crystal & space group & method & result \\
\hline
La2O2(O2) & Immm & r²SCAN & nearest-neighbour O–O distance 1.49 Å; closest La–O contact distance 2.37 Å \\
TaCrGaC & P6_3mc & r²SCAN & closest Cr–C contact distance 2.00 Å; closest Ta–C contact distance 2.19 Å; closest Cr–Ga contact distance 2.72 Å \\
Ca4PdAu3 & I4/mmm & r²SCAN & closest Ca–Au contact distance 3.09 Å; closest Ca–Pd contact distance 3.09 Å \\
FrMn5Se8 & C2/m & r²SCAN & closest Mn–Se contact distance 2.51 Å; closest Fr–Se contact distance 3.70 Å \\
MnNi4Cu & P21/m & r²SCAN & nearest-neighbour Ni–Ni distance 2.43 Å; closest Ni–Cu contact distance 2.47 Å; closest Mn–Ni contact distance 2.50 Å \\
La3CoSn2 & Pnma & r²SCAN & closest Co–Sn contact distance 2.71 Å; closest La–Co contact distance 3.06 Å \\
Ba2CuMn(P2O7)2 & P1 & r²SCAN+U & closest P–O contact distance 1.48 Å; closest Cu–O contact distance 1.95 Å; closest Mn–O contact distance 2.06 Å; closest Ba–O contact distance 2.68 Å \\
C9H10Cl2N2 & P-1 & r²SCAN+rVV10 & closest H–N contact distance 1.05 Å; closest C–H contact distance 1.08 Å; closest C–N contact distance 1.33 Å; nearest-neighbour C–C distance 1.37 Å; closest H–Cl contact distance 2.00 Å \\